First-principles data

[PBE0@PBE] Zn₃MgSe₄ in Pm: calculated Eg = 3.3 eV
[MACE-MPA-0 (machine-learned potential)] C15 Ir₂Sr, biaxially strained by -1% in the (001) plane: atomic volume = 19 A^3/atom
[DFT-r2SCAN] HfTiNb2N4 in P2/m, +1.5% biaxial strain in the (001) plane: lattice constant a = 5.434 Å, cell parameter along the b axis = 3.151 Å, c = 5.372 Å, density = 8.984 g/cm3, mean nearest-neighbour distance = 2.185 Å, shortest Hf–neighbor distance in the first coordination shell = 2.197 Å
[MACE-MPA-0 (machine-learned potential)] NbInPb₂O₆ in Amm2 (remark: without LO-TO splitting): top zone-centre optical mode = 698 cm-1
[DFT-PBE] AgSe₃ in Im3̄m: density = 6.614 g/cm3, mean nearest-neighbour distance = 2.787 Å, lattice constant a = 5.573 Å, average distance from the Se site to its 6 nearest neighbors = 2.787 Å
[PET-OMat-S+D3(BJ) (machine-learned potential)] GaIn₅P₆ in Pm, -3% strain applied along the [010] axis: strain energy Es = 6.332 meV per atom, uniaxial tensile stress (negative in compression) = -2.794 GPa
[DFT-PBEsol] Mo₂W₂ZrHf in Imm2, 6 GPa: calculated Eg = 0.0 eV
[DFT-PBEsol] ZrHf₃O₈ in Cmmm (remark: without LO-TO splitting): top zone-centre optical mode = 696 cm-1
[DFT-PBE] LiY₆Al in P6̄m2: K0 = 40 GPa
[DFT-PBEsol] Pb3Zr2O7 in I4/mmm (remark: doubtful: it includes the strain energy of another functional's geometry): enthalpy of formation = -2.3 eV atom⁻¹
[DFT-PBE] NbFeO₄ in Cmmm (remark: not the ground state): maximum spin magnetic moment on a single atom = 3.727 μ_B
[DFT-r2SCAN] ZrNb4C2N3 in R-3m (remark: doubtful: it includes the strain energy of another functional's geometry): enthalpy of formation = -1.1 eV atom⁻¹